Simulation summary

| Crystal | Symmetry | System | Method | Remark | Result |
|---|---|---|---|---|---|
| reaction SiHCl3* → SiCl3* + H* on Si-terminated CoSi2(111) precovered with 3.4 (EtCp) per nm² | - | surface cell area 1.49 nm² | r²SCAN+rVV10//rev-vdW-DF2 | the same calculation in rev-vdW-DF2 missed its lab check on clean surfaces' barriers; the layer has a lower arrangement that the search missed; the barrier may be too high, as the path starts above the reactants' lowest state; the layer rearranges into a higher form than its reference, and a lower one may exist; the barrier may be too low, as DFT didn't follow the whole path | forward barrier E_a,fwd, referenced to the adsorbed reactant 2.32 eV; apparent activation barrier, referenced to the gas-phase reactant 1.88 eV |
| aqueous oxidation of the Ge-Ge bond of GeH3-GeH3 (a cluster model of germanium) by H2O2 with HCl | - | 3 additional explicit water molecules, 1 M preassociated etchant, single-step oxidation | ωB97M-V/SMD//B3LYP-D4 | this method missed its lab check | G_rel of the reactant complex (RC) at 25 °C, with the infinitely separated reactants set to zero 28.9 kJ mol⁻¹; Gibbs free energy of the product complex relative to the separated reactants at 25 °C -339.8 kJ mol⁻¹ |
| Sc(acac)3 adsorbed on Al/Sc-terminated Al3Sc(111) precovered with 4.9 CH3 per nm² | - | 2.03 nm² cell, acac: acetylacetonate | optB88-vdW//rev-vdW-DF2 | the same calculation in rev-vdW-DF2 missed its lab check on clean surfaces | ΔE_ads (negative for stable adsorption) -1.81 eV |
| amorphous SiO2 terminated with free OH groups at 1.4 per nm² | - | etch step (*O)3Si(OH) + HF(g) + HF(g) → (*O)3SiF + HF(g) + H2O(g) (HF replacing OH, with a second HF as the proton's relay), at the Si atom initially coordinated to four O atoms at 1.62, 1.64, 1.64 and 1.66 Å, breaking the 1.62 Å bond, 1.45 nm² supercell | HSE06-D3(BJ)//r²SCAN+rVV10 with a ωB97M-V cluster correction | not checked against measurements; one patch of a glass that a learned potential made; one site of one small amorphous model; the surface is metastable, as it has a lower form | co-adsorption energy of the two reactant molecules (negative if bound) -1.19 eV |
| Al at the Si site near the SiO2-on-Al0.25Ga0.75N polar-face interfaces | - | interface 1, a-SiO2 on the metal face of Al0.25Ga0.75N(0001), 1.7 Å into the SiO2, site coordinated by 4 O | TASK | one site in one model; the same calculation in HSE06 missed its lab check | energy of the 0/-1 transition level relative to the valence-band edge of Al0.25Ga0.75N 0.32 eV |
| Pt atom occupying an Nb site in amorphous NbN | - | site-averaged | PBEsol on r²SCAN geometries | not checked against measurements; a learned potential made the glass; some hops don't start from their lowest state; some hops differ from the host atom's; sites were chosen for an easy hop of the host's atom | defect-pair binding energy with a neighbouring V_Nb (positive: attractive, negative: repulsive) -0.18 eV; activation energy of the vacancy hop relative to that of Nb itself (difference in barriers minus vacancy binding) -1.20 eV |
| amorphous In-Ga-Zn-O (In:Ga:Zn = 3:1:1) | - | hydroxyl's O at interstitial H (charge +1) | r²SCAN with a full core hole | such values missed their lab check; a learned potential made the glass; some sites aren't minima in HSE06; some sites include a lasting rearrangement of the glass | O K-edge XAS onset energy averaged over 32 sites (at a cross section of 0.25 Mb, broadened by 1 eV, aligned to the experimental ZnO peak) 533.30 eV; O K-edge onset (σ = 0.25 Mb, 1 eV broadening, calibrated to expt. ZnO peak, min. of 32 sites) 532.61 eV; highest O K-edge XAS onset energy among 32 sites (at a cross section of 0.25 Mb, broadened by 1 eV, aligned to the experimental ZnO peak) 534.00 eV; site-to-site variation in the oxygen K-edge onset (1σ, 32 sites) 0.38 eV; O K-edge absorption onset averaged over the 5 sites bonded to 2 In and 1 Zn (0.25 Mb threshold, 1 eV broadening, calibrated to the measured ZnO peak) 533.26 eV; O K-edge onset for O bonded to 3 In (σ = 0.25 Mb, 1 eV broadening, calibrated to expt. ZnO peak, avg. of 13 sites) 533.25 eV |
| clean (0001) surface of ruthenium | - | band of the bend of NH bonded to three Ru (mixed with the in-plane vibration of H bonded to three Ru; 2 modes per cell) at the reacting site after the step NH2* → NH* + H* (earlier: NH2 is adsorbed alone), cell area 1.0 nm² | rev-vdW-DF2 | not checked against measurements; the product may have lower forms | per-cell infrared absorption intensity for light polarized normal to the surface 0.0 km/mol |
| a-Al2O3/a-InGaZnO4 stack | - | O atom (bonded to 2 Ga at 1.83 to 2.12 Å and 2 Zn at 2.00 to 2.03 Å; 1.8 Å from the defect's centre; 3.8 Å into the amorphous InGaZnO4 from the interface) at an O vacancy (charge +2; 3.9 Å into the amorphous InGaZnO4 from the interface) in a stack | r²SCAN ΔSCF on HSE06 geometries | atoms' shifts narrowly missed their lab check; one small model of the interface; includes a wider rearrangement of the stack; an unsure alignment | O 1s chemical shift from the average binding energy in the bulk-like region of the amorphous InGaZnO4 in the absence of the defect 0.41 eV |
| amorphous phase of Hf2Si2O5N2 | - | reaction Hf-O + H2 → Hf-H + H-O of one molecule with one Hf-O bond, for cleavage of one typical 2.33 Å bond between the attacked Hf center with 5 O and 2 N ligands and a leaving O shared by 1 Si and 2 Hf at 87 and 108 degrees to that bond | r²SCAN+rVV10 | this method missed its lab check on reaction energies; a learned potential made the glass; other bonds change too; the search is unsure in glasses with a metal; the attacked bond doesn't fully break | energy of reaction from the separated gas molecule and glass, negative when energetically favored 1.13 eV |
| a-HfO2 with F coverage of 6.7 nm⁻² | - | surface Hf atom (bonded to 3 O and 3 F, and to N of the adsorbate; 2.7 Å below the adsorbate-free surface's top heavy atom) beside intact adsorbed HNMe2, adsorption density 0.84 nm⁻² | r²SCAN ΔSCF on r²SCAN+rVV10 geometries | its lab check passed, but had no case like this; one small patch, and a learned potential made the glass; the surface is metastable, as it has a lower form; its calibration, in a metal, may not carry over; a bond of the surface opens; less sure for a transition metal in a compound | binding energy E_b of the hafnium 4f7/2 level with respect to the vacuum level of the surface without adsorbates (calibrated to one measured line) 22.45 eV |
| amorphous Zn2SiO4 | - | reaction Si-O + H2 → Si-H + H-O of one molecule with one Si-O bond, at one 1.65 Å bond picked for a low product, with the attacked Si bonded to 4 O, and the leaving O to 1 Si and 2 Zn at angles of 91° and 111° to the bond | r²SCAN on r²SCAN+rVV10 geometries | the same calculation in r2SCAN+rVV10 missed its lab check on reaction energies; a learned potential made the glass; other bonds change too; the search is unsure in glasses with a metal; reducing the cations instead may be far more favourable | energy of reaction from the separated gas molecule and glass, negative when energetically favored 0.34 eV |
| MoCl5 adsorbed on GaN(0001), with OH on three in four of the top Ga atoms and H2O on the rest | - | coverage 0.95 per nm², reacted: split into MoOCl4 (with O from the surface, unbound) and Cl (on Ga), 1 Mo-Cl bond opened | RPBE-D3//r²SCAN+rVV10 | not checked against measurements; the slab has an unscreened polarization field; the surface is metastable, as it has a lower form; other products may be lower | energy change on reactive adsorption of the gas-phase molecule (negative if exothermic) -2.14 eV |
| C2H4/Si(100)-(2×1)-F (one F bonded to each dimer atom) | - | non-dissociative adsorption, θ = 0.85 nm⁻² | ωB97M-V//r²SCAN+rVV10 | not checked against measurements; at best metastable, as a reacted form is lower in r2SCAN+rVV10 | binding energy to the surface (negative if bound) -0.22 eV |
| ordered GeSe0.75S0.25 | P-1 | Be substituting for Ge, at the 2i position of the ordered alloy, a site surrounded by 1 S and 2 Se atoms at 2.53 Å on average | DD-RSH-CAM | a lower state may be missing | only stable charge state 0.00 e |
| amorphous GaZnO_x (Ga/Zn = 1/5) | - | O atom (bonded to 4 Zn; 2.11 Å from the defect) at interstitial H (charge -1; as a hydroxyl; nearest metals Zn at 2.3 Å, Zn at 2.3 Å, Zn at 2.4 Å, Zn at 2.4 Å and Zn at 2.5 Å) | r2SCAN | not checked against measurements; a learned potential made the glass; it may ionize in a larger cell; metals trap two of the electrons, and in HSE06 such forms are almost never as stable as charge +1; includes a lasting rearrangement of the glass; without the cell's charged background, about 0.2 eV higher per unit of positive charge; with the core hole its sign may differ | O 1s XPS binding energy shift (initial-state approximation) referenced to the mean of all O sites in the defect-free film -0.47 eV; O 1s BE shift (initial state only, same atom, defective minus pristine) -0.05 eV |